## bare Mo(110), reaction [C3H4F3S]* + MoO2Cl2 → Cl* + [C3H4F3S]MoO2Cl* at a full inhibitor layer of CF3C2H4SH (bound by CF3C2H4SH → C3H4SF3* + ½ H2; 5.9 per nm²), less one molecule per cell,, 1.54 nm² cell
r2SCAN+rVV10 results
remark: not checked against measurements; the reference layer relaxed to a lower form
final-state energy with products adsorbed, relative to reactants at infinite separation: -2.92 eV

## bare amorphous Al2O3, reaction [C6H6N]* + Ru(tmm)(CO)3 → [C6H6N]Ru(tmm)(CO)2* + CO (Ru(tmm)(CO)3 = tricarbonyl(trimethylenemethane)ruthenium) at a full inhibitor layer of aniline (bound by aniline → C6H6N* + H*; 2.7 per nm²), less one molecule per cell,, 1.11 nm² cell
optB88-vdW//r2SCAN+rVV10 results
remark: not checked against measurements; one patch of a glass that a learned potential made
final-state energy with products adsorbed, relative to reactants at infinite separation: 0.64 eV
overall reaction energy, separated reactants to separated products: 1.10 eV

## pristine Ru(0001), reaction Al(iBu)3 → C12H26Al* + H* (by C-H scission; Al(iBu)3 = triisobutylaluminium) at a full inhibitor layer of butanethiol (bound by BuSH → C4H9S* + ½ H2; 5.7 per nm²), less one molecule per cell,, 1.57 nm² cell
r2SCAN+rVV10 results
remark: not checked against measurements
final-state energy with products adsorbed, relative to reactants at infinite separation: -0.09 eV

## bare (100) face of TiN, reaction [C4H9S]* + AlHMe2 → Me* + [C4H9S]AlHMe (AlHMe2 = hydridodimethylaluminium) at a full inhibitor layer of butanethiol (bound by BuSH → C4H9S* + ½ H2; 5.6 per nm²), 1.78 nm² cell
rev-vdW-DF2//r2SCAN+rVV10 results
remark: not checked against measurements; other bonds change too; the reference layer relaxed to a lower form
overall reaction energy, separated reactants to separated products: 1.16 eV

## amorphous Si3N4 with 4.3 NH2 and 4.3 NH per nm², reaction [C2H5S2]* + Ru(tmm)(CO)3 → [C2H5S2]Ru(tmm)(CO)2* + CO (Ru(tmm)(CO)3 = tricarbonyl(trimethylenemethane)ruthenium) at a full inhibitor layer of 1,2-ethanedithiol (bound by ethanedithiol + NH2* → C2H5S2* + NH3; 3.4 per nm²), 1.16 nm² cell
r2SCAN+rVV10 results
remark: not checked against measurements; its edge-sharing tetrahedra may be unusually reactive; one patch of a glass that a learned potential made; the reference layer relaxed to a lower form; the slab has a lower form
final-state energy with products adsorbed, relative to reactants at infinite separation: 0.21 eV
overall reaction energy, separated reactants to separated products: 0.43 eV

## bare C54-TiSi2(001) slab, reaction C2H5O* + H2 → EtOH + H* at a full inhibitor layer of ethanol (bound by EtOH → C2H5O* + H*; 5.1 per nm²), 1.57 nm² cell
rev-vdW-DF2//r2SCAN+rVV10 results
remark: r2SCAN+rVV10 missed its lab check on layers' densities and losses; other bonds change too; the reference surface relaxed to a lower form; the slab has a lower form; the surface rearranged as it relaxed
final-state energy with products adsorbed, relative to reactants at infinite separation: 0.44 eV
overall reaction energy, separated reactants to separated products: 1.47 eV
desorption energy of the gaseous by-product: 1.04 eV

## a-HfO2 with an OH site density of 6.7 sites/nm², reaction SiMe2(C2H4CF3)(NMe2) → SiMe2(C2H4CF3)* + NMe2* (SiMe2(C2H4CF3)(NMe2) = (dimethylamino)dimethyl(3,3,3-trifluoropropyl)silane), 1.19 nm² cell
r2SCAN+rVV10 results
remark: not checked against measurements; one patch of a glass that a learned potential made; other bonds change too
final-state energy with products adsorbed, relative to reactants at infinite separation: -0.72 eV

## pristine Pt(111), reaction Ru(EtCp)(NC4H4) → C11H12NRu* + H* (by C-H scission; Ru(EtCp)(NC4H4) = (ethylcyclopentadienyl)(pyrrolyl)ruthenium), 1.07 nm² cell
RPBE//r2SCAN+rVV10 results
remark: not checked against measurements; its electronic state is in doubt
ΔEr for forming the adsorbed products from the non-interacting reactants, with the surface annealed: 0.19 eV

## OCH3-functionalized α-cristobalite SiO2(101) (4.9 groups nm⁻²), reaction Ru(tmm)(CO)3 → Ru(tmm)(CO)2* + CO (Ru(tmm)(CO)3 = tricarbonyl(trimethylenemethane)ruthenium), 1.63 nm² cell
r2SCAN+rVV10 results
remark: not checked against measurements
final-state energy with products adsorbed, relative to reactants at infinite separation: 0.96 eV
overall reaction energy, separated reactants to separated products: 1.12 eV
desorption energy of the gaseous by-product: 0.16 eV

## amorphous MoO3 with 4.1 OH per nm² (a model of molybdenum's native oxide), reaction [C6H5N]H* + Ru(EtCp)2 → [C6H5N]Ru(EtCp)* + EtCpH (Ru(EtCp)2 = bis(ethylcyclopentadienyl)ruthenium) at a full inhibitor layer of aniline (bound by aniline + OH* → C6H6N* + H2O; 2.7 per nm²), less one molecule per cell,, 1.46 nm² cell
r2SCAN+rVV10 results
remark: not checked against measurements; one patch of a glass that a learned potential made; other bonds change too
overall reaction energy, separated reactants to separated products: -0.23 eV

## θ-TaN(0001), with a full layer of NH in the places of the next N, reaction N-H* + Ru(EtCp)2 → N-Ru(EtCp)* + EtCpH (Ru(EtCp)2 = bis(ethylcyclopentadienyl)ruthenium), 0.89 nm² cell
optB88-vdW//r2SCAN+rVV10 results
remark: not checked against measurements; its electronic state is in doubt
final-state energy with products adsorbed, relative to reactants at infinite separation: 0.44 eV
overall reaction energy, separated reactants to separated products: 1.32 eV
ΔE, separated reactants → separated products, annealed surface: 0.97 eV
desorption energy of the gaseous by-product: 0.89 eV

## Si(110), with one H on each top Si atom, reaction Si-H* + Ge2H6 → Si-GeH2(GeH3)* + H2, 1.25 nm² cell
rev-vdW-DF2//r2SCAN+rVV10 results
remark: not checked against measurements
final-state energy with products adsorbed, relative to reactants at infinite separation: -0.38 eV
overall reaction energy, separated reactants to separated products: -0.33 eV
desorption energy of the gaseous by-product: 0.05 eV